Calculated properties

We ran r2SCAN on Sc₃AgGa₅ (P6̄2m, no. 189) and found that its states at the Fermi level is 0.45 per eV per atom.
We ran r2SCAN on HfNb₂Ru₅B₂ (Cmmm, no. 65) and found that its states at the Fermi level is 0.23 per eV per atom.
When La₄IrGe₂ (C2/m, no. 12) is calculated with r2SCAN, the states at the Fermi level is 0.85 per eV per atom.
When Ba3CdTe2O9 (P-3m1) is calculated with r2SCAN, the states at the Fermi level is 0.013 per eV per atom.
When Nb₆PtAu (Pm3̄, no. 200) is calculated with r2SCAN, the states at the Fermi level is 1.25 per eV per atom.
We ran r2SCAN+rVV10 on BaGaBi₂ (C2/c, no. 15) and found that its states at the Fermi level is 0.43 per eV per atom.
We ran r2SCAN+rVV10 on La₃CoBi (Pnma, no. 62) and found that its states at the Fermi level is 0.54 per eV per atom.
We ran r2SCAN on YPd₈ (I4/mmm, no. 139) and found that its states at the Fermi level is 1.05 per eV per atom.
We ran r2SCAN on Hf₂NiCu₃ (P4mm, no. 99) and found that its states at the Fermi level is 0.31 per eV per atom.
We ran r2SCAN on Hf₂TiPd₂Cu₂As₄ (Pm, no. 6) and found that its states at the Fermi level is 0.38 per eV per atom.
When La₂Fe₂Si₂N (C2/m, no. 12) is calculated with r2SCAN, the states at the Fermi level is 0.38 per eV per atom.
We ran r2SCAN on Sc₃MnRh₄ (R3̄m, no. 166) and found that its states at the Fermi level is 0.24 per eV per atom.